HSE06 on r²SCAN geometries gives an O atom (bonded to 3 Ga; to 3 Ga and 1 Zn without the defect; 2.98 Å from the defect) at interstitial H (charge -1; as H on metal; nearest metals Zn at 1.7 Å, In at 1.9 Å, Ga at 3.1 Å, Ga at 3.4 Å and Zn at 3.4 Å) in amorphous InGaZnO4 of low density (5.53 g/cm³) (remark: such values missed their lab check; a learned potential made the glass; usually not the lowest form at this charge) a ¹⁷O quadrupole coupling constant (C_Q) of 4.89 MHz.